DFT results

When Sn2SSe (space group R-3m) (-0.5% biaxial strain in the (11-20) plane) is calculated with PBE (remark: without LO-TO splitting), the top optical phonon is 181 cm-1. When ordered Ge0.25Si0.75O2 (space group #47) is calculated with PBE0 (remark: doubtful: it includes the strain energy of another functional's geometry), the energy relative to the Immm order is 7.803 meV/atom. We ran TPSS on Sn2LaTaO6 (space group #12) and found that its calculated smallest direct gap is 2.034 eV. When MnPtS4 (space group P2/m) is calculated with LDA, the net moment is 0.40 μB/atom.